First-principles data

* COOH(ads) on Cu(111): rev-vdW-DF2 nearest surface Cu distance from adsorbate O 2.10 angstrom, nearest surface Cu distance from adsorbate C 1.94 angstrom, largest O-C bond length inside the adsorbate 1.34 angstrom, oxygen–hydrogen bond length in the adsorbate 0.99 angstrom